First-principles data

| crystal | system | method | remark | reflected H kinetic energy [eV] | ratio of outgoing to incoming kinetic energy for scattered hydrogen [%] | outgoing angle of the reflected hydrogen atom with respect to the surface normal [deg] | angle through which the reflected H projectile is deflected from its original direction [deg] |
|---|---|---|---|---|---|---|---|
| bare amorphous InGaZnO$_4$ | one impact of a neutral 25 eV H atom, incident along the normal, aimed at a point 0.1 Å from the highest In atom, on a line that passes 1.69 Å from O at the top and 0.10 Å from In 1.2 Å below the top, slab at 0 K | r2SCAN molecular dynamics | not checked against measurements; the pseudopotentials make the closest collision's repulsion too high; one trajectory, not a mean; a learned potential made the glass | 24.13 | 96.5 | 18 | 162 |